Calculated properties

| Compound | Space group | Case | Method | Remark | Result |
|---|---|---|---|---|---|
| bare (100) face of TiN | - | reaction MoCl5 → MoCl4* + Cl* at a full inhibitor layer of bis(dimethylamino)dimethylsilane (bound by SiMe2(NMe2)2 → SiC4H12N* + C2H6N*; 1.1 per nm²), less one molecule per cell,, A = 1.78 nm² per cell | rev-vdW-DF2//r2SCAN+rVV10 | not checked against measurements | transition-state energy relative to the separated reactants -5.13 eV; activation barrier from the adsorbed state 0.78 eV; transition-state destabilization by the inhibitor (positive if raised), inhibited minus uninhibited surface at their respective best sites -0.30 eV; reaction energy before product desorption, relative to the separated reactants -6.21 eV |
| amorphous form of InGaZnO4 | - | nearest metal to an H on metal at interstitial H (charge -1) | r2SCAN ΔSCF | not checked against measurements; a learned potential made the glass; without the cell's charged background, about 0.2 eV higher per unit of positive charge; some sites include a lasting rearrangement of the glass; most sites probably have a lower form | Zn 2p BE shift vs. the defect-free film's Zn mean (lowest of 30 Zn sites) -0.56 eV; Zn 2p binding energy minus its mean over Zn atoms in the defect-free film, highest of 30 sites where the atom in question is Zn 0.52 eV; Zn 2p core-level shift (CLS) from the mean Zn 2p binding energy of the defect-free film, averaged over the 18 sites with 3 O and 1 H nearest neighbours 0.03 eV; Zn 2p core-level shift (CLS) from the mean Zn 2p binding energy of the defect-free film, averaged over the 12 sites with 4 O and 1 H nearest neighbours -0.15 eV |
| hydrogenated amorphous SiC with 42 atomic percent hydrogen (simulated as Si40C44H60) | - | reaction Si-C + H2O → Si-OH + H-C of one molecule with one Si-C bond, at a representative 1.86 Å Si–C bond, with the attacked Si coordinated by 1 H and 3 C, and the leaving C by 4 Si at 95°, 104° and 109° to that bond | transition-state theory on r2SCAN+rVV10 | not checked against measurements; the glass is a bond-switching model; no tunnelling or back reaction | log10(A/s⁻¹) at 900 °C (ZPE term included in A) 12.3 |
| Cl-doped amorphous In-Ga-O (one Cl_O, In:Ga = 2:1) | - | where the host O had one 1.85 Å bond to Ga and two bonds to In of 2.07 and 2.11 Å | HSE06 hybrid DFT | a learned potential made the glass; not checked against measurements; one site in one model; may include the glass's own relaxation | (1-/1+) level's depth below the conduction band minimum -1.57 eV |
| NiSi | #62 | self-supporting film (orientation (010), thickness 0.67 nm), 4 atomic planes, ordered array of 3.5 N adatoms per nm² on the upper surface | PBEsol on rescaled r2SCAN geometries | this method missed its lab check on elements' work functions | average work function of the top and bottom surfaces 4.79 eV |
| La2H5 | #141 | after r2SCAN structural relaxation | HSE06 + Boltzmann transport with a constant relaxation time | the same calculation in r2SCAN missed its lab check on Hall coefficients for a constant mean free path; the mean Hall coefficient's sign depends on the scattering that is assumed | weak-field ordinary Hall coefficient at 295 K with the magnetic field along the a axis -1.52 ×10⁻¹⁰ m³/C; ordinary Hall coefficient R_0 in the low-field limit (T = 295 K, H ∥ c, negative for electrons) 27.9 ×10⁻¹⁰ m³/C; direction-averaged ordinary low-field Hall coefficient R_H at 295 K (negative for electrons) 8.29 ×10⁻¹⁰ m³/C |
| bare C54-TiSi2(001) | - | tricarbonyl(trimethylenemethane)ruthenium adsorbed on a full inhibitor layer of pyridine (bound by pyridine → C5H4N* + H*; 3.8 per nm²), 1.57 nm² cell | transition-state theory on rev-vdW-DF2//r2SCAN+rVV10 | not checked against measurements; the slab has a lower form; with estimated vibrations | log10 of the rate constant for non-dissociative desorption in s⁻¹ at 150 °C 12.0 |
| gaseous InMe(AsH3)⁻ | - | doublet, anion of: (arsine)(methyl)indium | ωB97X-D3(BJ) | more diffuse functions might bind the anion more | In–C distance 2.309 Å; In–As distance 2.933 Å; arsenic–indium–carbon angle 79 degrees |